DFT results

crystal, case, theory, remark, "polymorph energy of the bulk from which the slab was cut, measured from the monoclinic (P21/c) bulk [meV per cation]"
unsupported 6-cation-layer (001) slab cleaved from ferroelectric o-HfO2 (Pca21), "polar axis c, with 2 NH3 taken up on each face per 26 Å² cell, faces named by its polarization as cut", PBEsol on r²SCAN+rVV10 geometries, not checked against measurements, 60.0
a free-standing (110) film of 6 cation layers cut from tetragonal (P42/nmc) Hf0.5Zr0.5O2, "indexed on a 3.6 × 3.6 × 5.2 Å cell, Hf and Zr in alternate planes, bare", one-shot HSE06 on r²SCAN+rVV10 orbitals and geometries, not checked against measurements, 125.9
unsupported 8-cation-layer (101) slab cleaved from ferroelectric o-ZrO2 (Pca21), "polar axis c, bare", r²SCAN+rVV10, not checked against measurements, 34.8